Simulation summary

Compound & Theory & Remark & Result \\
\hline
an O vacancy in amorphous In-Ga-Zn oxide (In:Ga:Zn = 4:2:3) & DD-PBE0 & a learned potential made the glass; not checked against measurements & sample-to-sample standard deviation of the ε(+2/0) charge transition level, each charge state at its most stable site 0.10 eV \\
V_O defect in amorphous In-Ga oxide, In/Ga = 1/1 & HSE06 (relaxed in HSE06) & a learned potential made the glass; not checked against measurements; the RPA puts such levels lower in energy & sample-to-sample standard deviation of the ε(+2/0) charge transition level, each charge state at its most stable site 0.11 eV \\
V_O defect in amorphous In-Zn oxide, In/Zn = 1/3 & r2SCAN & a learned potential made the glass; not checked against measurements; the RPA puts such levels lower in energy; some of its traps are shallow in r2SCAN, and may ionise in a larger cell & sample-to-sample standard deviation of the ε(+2/0) charge transition level, each charge state at its most stable site 0.19 eV \\
low-density amorphous InGaZnO$_{4}$ (mass density 5.24 g/cm³) containing an H_i defect & HSE06 (relaxed in HSE06) & a learned potential made the glass; not checked against measurements; the RPA puts such levels lower in energy; some of its traps are shallow in r2SCAN, and may ionise in a larger cell & sample-to-sample standard deviation of the ε(+1/-1) charge transition level, each charge state at its most stable site 0.21 eV \\